Computed values

SOGGA gives the (100) surface of AgInGeO4 [I-4] (10.8 Å film) an EA of 6.12 eV.

HISS predicts that a two-dimensional (2D) nanosheet of GaSF (remark: doubtful) has an EA of 2.88 eV.